Calculated properties

When a Zn atom (bonded to 4 O; 2.68 Å from the defect) at an O vacancy holding two H (charge +2; as one H on metal and a hydroxyl; the missing O was bonded to 2 In and 1 Zn; nearest metals In at 2.1 Å, In at 2.1 Å, Zn at 2.6 Å, Zn at 3.6 Å and Zn at 3.6 Å) in amorphous InGaZnO4 of low density (5.53 g/cm³) is calculated with LAK on r2SCAN geometries (remark: such values missed their lab check; a learned potential made the glass), the quadrupole coupling C_Q of ⁶⁷Zn is 27.4 MHz.
We ran r2SCAN+rVV10 on the band of the torsion of OH bonded to Si (2 modes per cell) at the reacting site before the step Hf-O-H* + SiCl4 → Hf-O-SiCl3* + HCl (earlier: HfCl4 binds at O-H and loses Cl as HCl, then H2O replaces the grafted group's Cl with OH, releasing HCl (three times)) on hydroxylated α-cristobalite SiO2(101) (single silanols, 4.9 OH/nm²) (1.6 nm² cell) (remark: not checked against measurements) and found that its infrared intensity (per cell, field normal to the surface) is 26 km/mol.
We ran DD-RSH-CAM on Mn_i in orthorhombic N2OSi2 [Cmc21, no. 36] (remark: a lower state may be missing; this method missed its lab check on levels) and found that its zero phonon line (hole capture at charge +1) is 5.43 eV, its relaxation energy (hole capture at charge +1) is 0.89 eV, its mean phonon energy (hole capture at charge +1) is 78 meV, its classical barrier to nonradiative capture (hole capture at charge +1) is 5.82 eV, its emission peak if radiative (hole capture at charge +1) is 4.54 eV and its emission width at 300 K (hole capture at charge +1) is 0.65 eV.
When rock salt ZnO with Na on 16.7% of the cation sites and Al on 16.7% of the cation sites (stress-free, one quasi-random Zn32Na8Al8O48 cell) is calculated with r2SCAN+rVV10 (remark: this method missed its lab check), the energy relative to the wurtzite phase is 9.7 meV per formula unit.
We ran r2SCAN ΔSCF on HSE06 geometries on a Si atom (bonded to 4 O at 1.57 to 1.65 Å; 0.5 Å into the amorphous SiO2 from the interface) in a stack of amorphous SiO2 film on a β-Ga2O3(010) substrate (remark: atoms' shifts narrowly missed their lab check; one small model of the interface; the frozen core made Si's shifts 12% too large in test molecules) and found that its core-level Si 2p binding-energy shift (relative to the mean line inside the amorphous SiO2) is 0.17 eV.
We ran rev-vdW-DF2//r2SCAN+rVV10 on the reaction Co* + HCOOH(g) → Co(HCOO)* + 0.5 H2(g) at the added Co atom (originally bonded to 3 Co) on Co(0001) surface with an adatom (1.31 nm² cell) (remark: not checked against measurements; a state may be metastable) and found that its reaction energy of the ligand's uptake is -1.28 eV.
We ran DD-r2SCAN on the H_i–C_Si center in beta-N4Si3 (net spin 1 μB at charge -2 and 0 μB at charge -3, in a metastable form at charge -3) (remark: it has rearranged away from the named sites; one charge is never the lowest (negative U); such values missed their lab check) and found that its relaxation energy (charge -2, from the geometry of charge -3) is 2.00 eV, its Huang Rhys factor (charge -2, from the geometry of charge -3) is 36, its effective phonon energy (charge -2, along the -2/-3 configuration coordinate) is 52 meV, its relaxation energy (charge -3, from the geometry of charge -2) is 1.96 eV, its Huang Rhys factor (charge -3, from the geometry of charge -2) is 24 and its effective phonon energy (charge -3, along the -2/-3 configuration coordinate) is 78 meV.
When the surface reaction RhH(ads) + H(ads) → Rh(ads) + H2(ads) on Rh(111) is calculated with r2SCAN+rVV10//rev-vdW-DF2 (remark: this method puts whole depositions too far uphill; the slab's lower magnetic state isn't used), the reaction energy (each species adsorbed separately) is 0.66 eV.